Calculated properties

methylated amorphous SiO2 with 2.8 Si-CH3/nm² and 1.4 OH/nm² (model of SiOCH), inhibitor layer of butanoic acid (bound by nPrCOOH + OH* → C4H7O2* + H2O), cell footprint 1.45 nm²; rev-vdW-DF2//r²SCAN+rVV10 (remark: r2SCAN+rVV10 missed its lab check on layers' densities and losses; another form might fill its gaps; one patch of a glass that a learned potential made; the slab may have a lower form); maximum coverage before sites run out or added molecules gain over 0.6 eV less than the first: 0.7 molecules per nm²